| Compound | Space group | Method | Mean electron mass [m_e] |
|---|---|---|---|
| Rb3BiS4 | I-43m | PBEsol | 0.84 |